Simulation summary

crystal & space group & system & method & work function [eV] \\
\hline
MgPd5As & P4/mmm & (001) surface, ending in As over 2 Pd & r²SCAN & 4.92 \\
DyFe₄Al₈ & I4/mmm & (110) facet, terminated by a half layer of Fe, with 2 Al beneath & r²SCAN & 4.23 \\